crystal, symmetry, case, theory, remark, result
reaction Ru(Me-amd)2(CO)2* → Ru(CH3NC(CH3)NCH2)(Me-amd)(CO)2* + H* on Ru(10-15) precovered with 5.9 Si per nm², -, "1.69 nm² cell, Me-amd: N,N'-dimethylacetamidinate", optB88-vdW//rev-vdW-DF2, the same calculation in rev-vdW-DF2 missed its lab check on clean surfaces' barriers; an adsorbed state may be short-lived, "forward barrier Ea,fwd, referenced to the adsorbed reactant 0.94 eV"
"Ta_W in freestanding 1L WS2 (2H phase, biaxial strain ε = +2%)", -, -, r²SCAN+rVV10, not checked against measurements, neutral formation energy with elemental references body-centred cubic tantalum and tungsten -0.91 eV
rutile SnO2, P42/mnm, "vanadium (V, which isn't a vacancy) on Sn's site, net spin 0 μB at charge +1 and 1 μB at charge 0", DD-r²SCAN + one-dimensional multiphonon theory with HSE06 coupling, "other routes probably dominate; depends on where the coupling is taken; such values missed their lab check badly, and real capture can be far faster", "direct non-radiative multiphonon capture cross-section for electrons at room temperature, defect initially in charge state +1 1.9e-19 cm²"
N_O near the a-HfO2/a-InGaZn4O7 interface, -, "site in the amorphous HfO2 film, 2.8 Å off interface 2, bonds to 3 hafnium and 1 zinc", HSE06, one site in one model, "total spin magnetic moment (q = +5) 0.00 μB; nearest-neighbour distance of the N atom (N–O), q = +5 1.195 Å; IAO partial charge on N (charge state +5) 0.33 e"